compound	case	functional	remark	result
beta-Si3N4	(C_Si–V_N) defect complex, charge +3, on the N site with 3 Si at 1.73 Å, atom: C with 3 N at 1.38 to 1.40 Å, part of the defect	r2SCAN ΔSCF	such values missed their lab check	initial-state part of the C 1s shift (relative to C on Si's site at charge 0) 0.95 eV
N2O adsorbate on bixbyite In2O3(111) bearing 10.1 F per nm² from fluorination	molecular adsorbate, areal density 0.56 nm⁻²	rev-vdW-DF2//r2SCAN+rVV10	not checked against measurements; one of several forms of this termination	adsorption energy (negative if bound) -0.37 eV